DFT results

Formula  System  Functional  Remark  Shift in adsorption energy vs. the clean surface (positive if weaker) [eV]
CH<sub>3</sub>* on Ir(111) at an EtCp precoverage of 1.9 nm⁻²  A = 1.61 nm²  RPBE//rev-vdW-DF2  the same calculation in rev-vdW-DF2 missed its lab check on clean surfaces; the clean surface's cell may differ in width  -0.15
incoming H atom adsorbed on Mo(110) with 24.0 B per nm² already on the surface  A = 1.75 nm²  RPBE//rev-vdW-DF2  the same calculation in rev-vdW-DF2 missed its lab check on clean surfaces; the search may have missed a lower arrangement of the layer; the clean surface's cell may differ in width  -0.17
Rh(acac)(CO)2 adsorbed on Rh(111) precovered with 10.2 O per nm²  1.57 nm² cell, acac: acetylacetonate  r²SCAN+rVV10//rev-vdW-DF2  the same calculation in rev-vdW-DF2 missed its lab check on clean surfaces; the slab's lower magnetic state isn't used; it binds differently on the clean surface  2.56
acac adsorbed on Al-terminated θ-CuAl2(001) precovered with 10.9 O per nm²  1.83 nm² cell, acac: acetylacetonate  optB88-vdW//rev-vdW-DF2  the same calculation in rev-vdW-DF2 missed its lab check on clean surfaces; the surface itself rearranges; the layer rearranges into a higher form than its reference, and a lower one may exist; an adsorbed state may be short-lived; the layer has a lower arrangement that the search missed; the clean surface's cell may differ in width  -0.43
HCl_ad on the CoSi(100) facet terminated by both Co and Si and already bearing Cl adatoms at an areal density of 8.5 nm⁻²  A = 1.17 nm²  rev-vdW-DF2  this method missed its lab check on clean surfaces; the surface itself rearranges; it binds differently on the clean surface  0.25
atomic Cl adsorbed on Ni/Si-terminated NiSi(111) precovered with 1.9 acac per nm²  1.54 nm² cell, acac: acetylacetonate  optB88-vdW//rev-vdW-DF2  the same calculation in rev-vdW-DF2 missed its lab check on clean surfaces; the clean surface's cell may differ in width  0.00
SiH<sub>3</sub>SiH<sub>2</sub>(ad) on a Ru(0001) slab preloaded with 2.5 acac ligands per nm²  1.59 nm² cell, acac: acetylacetonate  rev-vdW-DF2  this method missed its lab check on clean surfaces; an adsorbate has partly split; an adsorbed state may be short-lived; the clean surface's cell may differ in width  1.06
Ni(cyclo[CCHCHCHCH])(CH2CHCH2) adsorbed on Al/Ni-terminated NiAl(110) precovered with 0.6 Ni(Cp) per nm²  A = 1.64 nm²  optB88-vdW//rev-vdW-DF2  the same calculation in rev-vdW-DF2 missed its lab check on clean surfaces; the clean surface's cell may differ in width  -0.03